Computed values

crystal; symmetry; case; functional; remark; result
hexagonal titanium (Ti); P6_3/mmc; in tension along [0001], other stresses relaxed; PBEsol; "in r2SCAN the structure is unstable, or nearly so, even before it's strained; sensitive to the electronic smearing"; "true tensile stress (at 1% tensile strain) 1.48 GPa; true tensile stress (at 2.5% tensile strain) 3.59 GPa; true tensile stress (at 5% tensile strain) 6.78 GPa; true tensile stress (at 7.5% tensile strain) 9.60 GPa; true tensile stress (at 10% tensile strain) 12.0 GPa; true tensile stress (at 12.5% tensile strain) 13.1 GPa"
Si; Fd-3m; in tension along [221], other stresses relaxed; r2SCAN; -; "true tensile stress (at 15% tensile strain) 19.6 GPa; true tensile stress (at 17.5% tensile strain) 21.1 GPa; true tensile stress (at 20% tensile strain) 22.0 GPa; true tensile stress (at 22.5% tensile strain) 22.2 GPa; true tensile stress (at 25% tensile strain) 22.1 GPa; true tensile stress (at 27.5% tensile strain) 16.0 GPa"
cubic iron (Fe); Im-3m; in tension along [100], other stresses relaxed; RPBE; functionals differ widely for this metal; "true tensile stress (at 12.5% tensile strain) 8.50 GPa; true tensile stress (at 15% tensile strain) 9.01 GPa; true tensile stress (at 17.5% tensile strain) 9.29 GPa; true tensile stress (at 20% tensile strain) 9.06 GPa"
gallium(III) nitride (GaN); P6_3mc; ordered alloy with Al substituting for 1 of 2 Ga atoms, wurtzite structure, neutral GaAlN2 cell of symmetry P3m1, Al fills whole (0001) planes, in tension along [0001], other stresses relaxed; r2SCAN; -; "true tensile stress (at 15% tensile strain) 38.1 GPa; true tensile stress (at 16.2% tensile strain) 37.4 GPa; true tensile stress (at 17.5% tensile strain) 34.5 GPa"
cubic titanium mononitride (TiN); Fm-3m; in uniaxial strain normal to (110), lateral lattice held; r2SCAN; run without spin, though a magnetic state lies lower at the highest stress; "true tensile stress (at 1.2% tensile strain) 6.51 GPa; true tensile stress (at 3% tensile strain) 15.2 GPa; true tensile stress (at 6% tensile strain) 27.4 GPa"
RuAl; Pm-3m; in tension along [211], other stresses relaxed; r2SCAN; "run without spin, though a magnetic state lies lower at the highest stress; past the first instability in r2SCAN"; "true tensile stress (at 15% tensile strain) 26.1 GPa; true tensile stress (at 17.5% tensile strain) 27.1 GPa; true tensile stress (at 20% tensile strain) 27.6 GPa; true tensile stress (at 22.5% tensile strain) 27.5 GPa; true tensile stress (at 25% tensile strain) 27.0 GPa; true tensile stress (at 27.5% tensile strain) 26.1 GPa"
trigonal silicon dioxide (SiO2); P3_121; α-quartz structure, in tension along [0001], other stresses relaxed; PBEsol; -; "true tensile stress (at 37.5% tensile strain) 58.7 GPa; true tensile stress (at 40% tensile strain) 63.7 GPa; true tensile stress (at 42.5% tensile strain) 68.5 GPa; true tensile stress (at 45% tensile strain) 72.9 GPa"
cubic rhodium metal (Rh); Fm-3m; under a constant hydrostatic pressure of 8 GPa, in tension along [100], other stresses relaxed, stress and strain counted from the hydrostatic state; PBEsol; past the first instability in r2SCAN; "true tensile stress (at 12.5% tensile strain) 35.5 GPa; true tensile stress (at 15% tensile strain) 38.2 GPa; true tensile stress (at 17.5% tensile strain) 40.2 GPa; true tensile stress (at 20% tensile strain) 41.8 GPa; true tensile stress (at 22.5% tensile strain) 43.3 GPa; true tensile stress (at 25% tensile strain) 44.6 GPa"
cubic gallium(III) arsenide (GaAs); F-43m; under a constant hydrostatic pressure of 8 GPa, in tension along [100], other stresses relaxed, stress and strain counted from the hydrostatic state; RPBE; -; "true tensile stress (at 15% tensile strain) 13.8 GPa; true tensile stress (at 17.5% tensile strain) 15.9 GPa; true tensile stress (at 20% tensile strain) 17.7 GPa; true tensile stress (at 22.5% tensile strain) 18.9 GPa; true tensile stress (at 25% tensile strain) 19.8 GPa"
AlN; P63mc; ordered alloy with B on 1 of 6 Al sites, wurtzite structure, neutral Al5BN6 cell of symmetry P31m, in tension along [0001], other stresses relaxed; RPBE; -; "true tensile stress (at 1% tensile strain) 3.42 GPa; true tensile stress (at 2.5% tensile strain) 8.65 GPa; true tensile stress (at 5% tensile strain) 17.0 GPa; true tensile stress (at 6.2% tensile strain) 20.6 GPa; true tensile stress (at 7.5% tensile strain) 23.7 GPa; true tensile stress (at 8.4% tensile strain) 24.9 GPa"
InP; F-43m; under a constant hydrostatic pressure of 4 GPa, in tension along [111], other stresses relaxed, stress and strain counted from the hydrostatic state; PBEsol; -; "true tensile stress (at 1% tensile strain) 1.12 GPa; true tensile stress (at 2.5% tensile strain) 2.84 GPa; true tensile stress (at 5% tensile strain) 5.69 GPa; true tensile stress (at 7.5% tensile strain) 8.50 GPa; true tensile stress (at 10% tensile strain) 11.1 GPa; true tensile stress (at 12.5% tensile strain) 13.5 GPa"
cubic platinum dialuminide (PtAl2); Fm-3m; fluorite-type structure, in tension along [100], other stresses relaxed; r2SCAN; past the first instability in r2SCAN; "true tensile stress (at 55% tensile strain) 39.0 GPa; true tensile stress (at 57.5% tensile strain) 38.8 GPa; true tensile stress (at 60% tensile strain) 38.4 GPa; true tensile stress (at 62.5% tensile strain) 37.7 GPa"
rhombohedral aluminum oxide (Al2O3); R-3c; corundum-type structure, in tension along [10-10], other stresses relaxed; PBEsol; -; "true tensile stress (at 1% tensile strain) 3.87 GPa; true tensile stress (at 2.5% tensile strain) 9.32 GPa; true tensile stress (at 5% tensile strain) 17.2 GPa; true tensile stress (at 7.5% tensile strain) 23.6 GPa; true tensile stress (at 10% tensile strain) 27.8 GPa; true tensile stress (at 11.5% tensile strain) 28.5 GPa"
cubic nickel monoaluminide (NiAl); Pm-3m; under a constant hydrostatic pressure of 4 GPa, in tension along [111], other stresses relaxed, stress and strain counted from the hydrostatic state; RPBE; -; "true tensile stress (at 1% tensile strain) 2.75 GPa; true tensile stress (at 2.5% tensile strain) 6.40 GPa; true tensile stress (at 5% tensile strain) 11.5 GPa; true tensile stress (at 7.5% tensile strain) 15.4 GPa; true tensile stress (at 10% tensile strain) 18.3 GPa; true tensile stress (at 12.5% tensile strain) 20.2 GPa"
cubic magnesia (MgO); Fm-3m; in tension along [111], other stresses relaxed; RPBE; past the first instability in r2SCAN; "true tensile stress (at 17.5% tensile strain) 45.5 GPa; true tensile stress (at 20% tensile strain) 49.7 GPa; true tensile stress (at 22.5% tensile strain) 53.4 GPa; true tensile stress (at 25% tensile strain) 56.5 GPa; true tensile stress (at 27.5% tensile strain) 59.0 GPa; true tensile stress (at 30% tensile strain) 60.9 GPa"
Ta; Im-3m; in tension along [111], other stresses relaxed; RPBE; -; "true tensile stress (at 10% tensile strain) 11.8 GPa; true tensile stress (at 12.5% tensile strain) 13.4 GPa; true tensile stress (at 15% tensile strain) 15.7 GPa; true tensile stress (at 17.5% tensile strain) 18.0 GPa; true tensile stress (at 20% tensile strain) 20.1 GPa"
cubic copper (Cu); Fm-3m; in uniaxial strain normal to (110), lateral lattice held; RPBE; past the first instability in r2SCAN; "true tensile stress (at 28.5% tensile strain) 16.9 GPa; true tensile stress (at 29.2% tensile strain) 16.9 GPa; true tensile stress (at 30% tensile strain) 17.0 GPa; true tensile stress (at 30.8% tensile strain) 17.0 GPa; true tensile stress (at 31.5% tensile strain) 17.0 GPa; true tensile stress (at 32.2% tensile strain) 17.1 GPa"
cubic cobalt disilicide (CoSi2); Fm-3m; fluorite-type structure, under a constant hydrostatic tension of 2 GPa, in tension along [100], other stresses relaxed, stress and strain counted from the hydrostatic state; PBEsol; past the first instability in r2SCAN; "true tensile stress (at 15% tensile strain) 15.4 GPa; true tensile stress (at 17.5% tensile strain) 17.5 GPa; true tensile stress (at 20% tensile strain) 19.8 GPa; true tensile stress (at 22.5% tensile strain) 22.6 GPa; true tensile stress (at 25% tensile strain) 25.2 GPa; true tensile stress (at 27.5% tensile strain) 27.7 GPa"
cubic germanium (Ge); Fd-3m; under a constant hydrostatic tension of 2 GPa, in tension along [100], other stresses relaxed, stress and strain counted from the hydrostatic state; RPBE; -; "true tensile stress (at 30% tensile strain) 11.7 GPa; true tensile stress (at 32.5% tensile strain) 11.3 GPa"
rhombohedral lithium tantalate (LiTaO3); R3c; LiNbO3-type structure, in tension along [0001], other stresses relaxed; r2SCAN; -; "true tensile stress (at 1% tensile strain) 2.37 GPa; true tensile stress (at 2.5% tensile strain) 5.95 GPa; true tensile stress (at 5% tensile strain) 11.7 GPa; true tensile stress (at 7.5% tensile strain) 17.1 GPa; true tensile stress (at 10% tensile strain) 21.9 GPa; true tensile stress (at 12.5% tensile strain) 26.0 GPa"
cubic iridium (Ir); Fm-3m; under a constant hydrostatic pressure of 4 GPa, in tension along [100], other stresses relaxed, stress and strain counted from the hydrostatic state; RPBE; -; "true tensile stress (at 1% tensile strain) 4.50 GPa; true tensile stress (at 2.5% tensile strain) 11.0 GPa; true tensile stress (at 5% tensile strain) 21.0 GPa; true tensile stress (at 7.5% tensile strain) 29.4 GPa; true tensile stress (at 10% tensile strain) 36.3 GPa"
tetragonal tungsten disilicide (WSi2); I4/mmm; C11b structure, under a constant hydrostatic tension of 2 GPa, in tension along [100], other stresses relaxed, stress and strain counted from the hydrostatic state; RPBE; -; "true tensile stress (at 1% tensile strain) 3.57 GPa; true tensile stress (at 2.5% tensile strain) 8.53 GPa; true tensile stress (at 5% tensile strain) 15.9 GPa; true tensile stress (at 7.5% tensile strain) 22.1 GPa; true tensile stress (at 10% tensile strain) 27.4 GPa; true tensile stress (at 12.5% tensile strain) 31.5 GPa"
CdTe; F-43m; in tension along [100], other stresses relaxed; r2SCAN; past the first instability in r2SCAN; true tensile stress (at 47.5% tensile strain) 12.4 GPa
cubic calcium fluoride (CaF2); Fm-3m; fluorite-type structure, in tension along [111], other stresses relaxed; RPBE; past the first instability in r2SCAN; "true tensile stress (at 11.5% tensile strain) 3.17 GPa; true tensile stress (at 12.5% tensile strain) 3.16 GPa; true tensile stress (at 13.8% tensile strain) 3.10 GPa; true tensile stress (at 15% tensile strain) 3.03 GPa"